Computed values

## W6Mo (space group C2/m), (110) surface, 13.0 Å film
DFT (PBE) results
work function: 4.59 eV

## CoCu (space group P-6m2), (11-20) surface, 4.9 Å film
DFT (PBEsol) results
work function: 4.58 eV

## In5GaTe3Se3, sheet
r2SCAN meta-GGA results
lattice constant a: 7.180 Å
lattice constant b: 12.39 Å
mean distance to the nearest neighbour: 2.645 Å
height between the outermost atoms: 5.587 Å
mean distance from In to its 4 nearest neighbours: 2.758 Å

## CdH2 (space group Fm-3m)
r2SCAN+D3(BJ)-ATM results
calculated band gap: 0.00 eV

## cadmium germanium nitride (CdGeN2) (space group P3m1), (11-20) slab, film 9.9 angstroms in thickness
PET-OMAD-S (machine-learned potential) results
surface energy: 0.61 J/m2

## In4Ga2PNAs4 (space group C222)
DFT (PBE) results
formation energy: -0.15 eV/atom

## antimony sulfide (Sb2S3), sheet
DFT (PBE) results
lattice constant a: 3.859 Å
lattice constant b: 11.03 Å
height between the outermost atoms: 4.990 Å

## MgZnSn2O6 (space group R3)
DFT (PBEsol) results
calculated widest gap near the Fermi level: 1.620 eV
calculated gap between filled and empty levels: 1.620 eV

## GaInAsBi (space group P3m1), (11-20) slab, film 6.5 angstroms in thickness
DFT-LDA results
mean distance to the nearest neighbour: 2.536 Å
distance between the film's outermost nuclei: 4.969 Å
shortest distance between two atoms: 2.396 Å

## TiGa3, (100) film, about 8 Å thick, with Ge for the outermost Ga
DFT-LDA results
density of states within about 0.2 eV of the Fermi level: 0.480 states/eV per atom

## CaF2-type nickel disilicide
r2SCAN meta-GGA results
density of states within about 0.2 eV of the Fermi level: 0.279 states/eV per atom
mean Fermi velocity: 6.929 10⁵ m/s

## rock-salt ZrC (space group Fm-3m)
DFT (PBEsol) results
lattice constant a: 4.668 Å
density: 6.743 g/cm³
mean distance to the nearest neighbour: 2.334 Å
shortest distance between two atoms: 2.334 Å
experiment: a = 4.698 Å (face-centred cubic), density = 6.56 g/cm³ (fcc)

## KCoMnAs2 (space group I-4m2), (100) surface, 5.7 Å film
PW91 results
density of states within about 0.2 eV of the Fermi level: 0.486 states/eV per atom
largest spin moment on one atom: 3.370 μB

## TiTaAl2 (space group Pmmm), (110) slab, film 4.6 angstroms in thickness
DFT (PBEsol) results
density of states within about 0.2 eV of the Fermi level: 1.262 states/eV per atom

## HfSSe (space group P2/m), neutral vacant hafnium site (next to 2 S and 4 Se), 24-atom simulation cell, with respect to the elemental phases
PET-OMat-S+D3(BJ) (machine-learned potential) results
formation energy: 7.79 eV

## In3GaTe4 (space group I-42m), (100) slab, film 12.4 angstroms in thickness
r2SCAN meta-GGA results
surface energy: 0.17 J/m2

## Ge7Sn2Si (space group Imm2)
PET-OMat-S (machine-learned potential) results
volume: 25.9 Å³/atom

## PtCu5 (space group C2/m), (100) slab, film 15.7 angstroms in thickness
MEAM (force field) results
surface energy: 1.26 J/m2

## sulvanite Cu3NbS4 (space group P-43m)
PBE+SOC results
calculated widest gap near the Fermi level: 1.637 eV
calculated gap between filled and empty levels: 1.637 eV

## lithium metal (Li) (space group R-3m), neutral lithium self-interstitial, 36-atom simulation cell, +2% equibiaxial strain parallel to (111)
SCAN results
density of states within about 0.4 eV of the Fermi level: 0.436 states/eV per atom

## calcium fluoride (CaF2) (space group Fm-3m), (111) slab, film 12.6 angstroms in thickness
DFT (PBE) results
ionization potential: 8.03 eV
experiment: CaF2 (Fm-3m): ionisation energy = 11.96 eV (printed as work function, Fermi energy plus half the gap)

## BaCuP (space group P63/mmc), (11-20) slab, film 4.1 angstroms in thickness
DFT-LDA results
electron affinity: 2.27 eV

## NbSSe (space group Pm), bismuth-on-niobium substitution (next to 2 S and 4 Se), x_Bi = 8.33%
PBE+D3(BJ) results
density of states within about 0.4 eV of the Fermi level: 0.557 states/eV per atom

## Ta3VZr4C4N4 (space group P3m1)
DFT (PBEsol) results
remark: doubtful
largest spin moment on one atom: 0.163 μB